Computed values

| compound | space group | system | method | result |
|---|---|---|---|---|
| Zr3Fe2Ir | P4/mmm | (110) surface, 6.8 Å film | PBEsol | density of states N(E) averaged over approximately E_F ± 0.2 eV 1.123 states/eV per atom; spin polarisation of the electronic states near the Fermi level -43.56 %; largest on-site spin moment 1.188 μB |
| Mo3Ir | Pm-3n | In substituting for Ir, 1 in 8 | HSE06 | substitutional energy 1.14 eV |
| HfZrMoO6 | Cm | - | HSE06 | largest on-site spin moment 1.784 μB |
| WMoTe4 | Pmn21 | - | r²SCAN+D3(BJ) | unit-cell edge length a 3.495 angstrom; cell length b 6.293 angstrom; lattice constant c 14.16 angstrom |